* amorphous InGaZnO4 (cooled at 270 K/ps), H atom (neighbours Zn at 1.69 Å (which has 4 O), In at 1.94 Å (5 O); nearest O at 2.39 and 2.48 Å) at an O vacancy holding one H (charge 0; as H on metal; the missing O was bonded to 1 In, 1 Ga and 1 Zn; nearest metals Zn at 1.7 Å, In at 2.1 Å, Ga at 2.5 Å, Zn at 3.2 Å and Zn at 3.5 Å): HSE06 on r²SCAN geometries (remark: not checked against measurements; a learned potential made the glass; this form is never the stable one in HSE06) ¹H isotropic hyperfine coupling constant 6.8 MHz, smallest-magnitude eigenvalue of the ¹H hyperfine matrix 5.9 MHz, second-strongest principal hyperfine coupling to the hydrogen-1 nucleus 6.0 MHz, strongest principal hyperfine coupling to the hydrogen-1 nucleus 8.6 MHz
* amorphous Ga-Zn oxide (Ga:Zn = 1:2), H atom (neighbours Ga at 1.66 Å (which has 4 O), Zn at 1.78 Å (3 O); nearest O at 2.56 and 2.65 Å) at an O vacancy holding one H (charge 0; as H on metal; the missing O was bonded to 2 Ga and 1 Zn; nearest metals Zn at 1.9 Å, Ga at 2.0 Å, Ga at 2.0 Å, Zn at 2.5 Å and Ga at 3.3 Å): r²SCAN (remark: not checked against measurements; a learned potential made the glass; it may ionize in a larger cell; this form is never the stable one in HSE06) ¹H isotropic hyperfine coupling constant 55.6 MHz, smallest-magnitude eigenvalue of the ¹H hyperfine matrix 47.8 MHz, second-strongest principal hyperfine coupling to the hydrogen-1 nucleus 50.7 MHz, strongest principal hyperfine coupling to the hydrogen-1 nucleus 68.4 MHz
* amorphous In-Ga-Zn-O (In:Ga:Zn = 1:3:2), H atom (neighbours Zn at 1.65 Å (which has 3 O), Zn at 1.82 Å (4 O), In at 2.43 Å (5 O); nearest O at 2.50 and 2.65 Å) at an O vacancy holding one H (charge 0; as H on metal; the missing O was bonded to 1 In, 1 Ga and 1 Zn; nearest metals Zn at 1.8 Å, Ga at 1.8 Å, In at 2.5 Å, Ga at 3.1 Å and Zn at 3.2 Å): r²SCAN (remark: not checked against measurements; a learned potential made the glass; this form is never the stable one in HSE06) ¹H isotropic hyperfine coupling constant 116 MHz, smallest-magnitude eigenvalue of the ¹H hyperfine matrix 112 MHz, second-strongest principal hyperfine coupling to the hydrogen-1 nucleus 113 MHz, strongest principal hyperfine coupling to the hydrogen-1 nucleus 123 MHz
* amorphous In-Ga-Zn oxide (In:Ga:Zn = 1:1:2), H atom (neighbours Zn at 1.67 Å (which has 4 O), Zn at 1.71 Å (4 O); nearest O at 2.35 and 2.45 Å) at interstitial H (charge 0; as H on metal; nearest metals Zn at 1.7 Å, Zn at 1.7 Å, Ga at 2.7 Å, Zn at 3.1 Å and In at 3.2 Å): LAK on r²SCAN geometries (remark: a learned potential made the glass; the structure isn't a minimum in HSE06; this form is never the stable one in HSE06) ¹H isotropic hyperfine coupling constant 551 MHz, smallest-magnitude eigenvalue of the ¹H hyperfine matrix 550 MHz, second-strongest principal hyperfine coupling to the hydrogen-1 nucleus 551 MHz, strongest principal hyperfine coupling to the hydrogen-1 nucleus 552 MHz